First-principles data

| Compound | System | Method | Remark | Result |
|---|---|---|---|---|
| Si(100)-(2×1), with one H on each dimer atom | reaction Si-H* + AlEt3 → Si-AlEt2* + C2H6 (ligand exchange on a hydrogen-ended surface), 1.18 nm² cell | ωB97M-V//r²SCAN+rVV10 | not checked against measurements | adsorption energy before reaction, E(adsorbed) − E(separated) -0.78 eV; E$_{rxn}$ (separated products vs. separated reactants) -0.89 eV; E$_{rxn}$ with the gaseous product still adsorbed, relative to the separated reactants -1.21 eV; energy of desorption of the gaseous product 0.33 eV |
| fluorinated rutile SnO$_{2}$(110) surface (4.7 terminal F/nm², 4.7 bridging F/nm²) | - | PBEsol ΔSCF on r²SCAN+rVV10 geometries | its lab check passed, but had no case like this | E$_{B}$(O 1s) (interior site ~7 Å deep, E$_{vac}$ = 0, calibrated to one experimental line) 538.52 eV |
| m-HfO$_{2}$($\bar{1}$11) fluorinated to 18.3 F per nm² | reaction Hf(NH2)4* → Hf vacancy + Hf(NH2)4(g) at a top Hf atom (originally bonded to already come out onto the surface, 6.3 Å from its site, and has 6 F), in a rebuilt form of the surface, 1.31 nm² cell | RPBE//r²SCAN+rVV10 | not checked against measurements; the surface has many rebuilt forms, and lower ones may exist; the surface is metastable, as it has a lower form | energy required for desorption of the etch product 1.20 eV |
| isolated slab with 4 metal-atom layers built from bulk ferroelectric Pca21 Hf$_{0.5}$Zr$_{0.5}$O$_{2}$ in the (011) orientation | polar axis c, Hf and Zr in alternate planes, bare | one-shot HSE06 on r²SCAN+rVV10 orbitals and geometries | this method missed its lab check; it may have no barrier to the lower form; only metastable; the k-mesh can miss a band edge | IE from the bulk valence band edge (P⁺ face) 7.02 eV; depth of the bulk valence band maximum below the vacuum level of the negative polar face 7.52 eV |